Computed values

MgCdAgCu (F222)
functional: vdW-DF
remark: doubtful: it includes the strain energy of another functional's geometry
E$_{mix}$ (ref. MgAg$_{2}$Cu and MgCd$_{2}$Cu, both I4/mmm): -18.23 meV per atom